Li2BaSiS4 in I-42m, no. 121 / HSE06 / theoretical least direct gap 3.71 eV / theoretical band gap with spin-orbit coupling 3.71 eV